amorphous phase of InGaZnO4 (3 K/ps quench), Ga atom (bonded to 4 O; to 5 O without the defect; 3.13 Å from the defect) at an O vacancy (charge +2; the missing O was bonded to 1 In, 1 Ga and 2 Zn; nearest metals Zn at 1.8 Å, Zn at 1.8 Å, Ga at 2.7 Å, In at 3.0 Å and Zn at 3.0 Å) by HSE06 on r²SCAN geometries (remark: such values missed their lab check; a learned potential made the glass; includes a lasting rearrangement of the glass) → quadrupole interaction constant C_Q of the ⁷¹Ga nucleus 20.6 MHz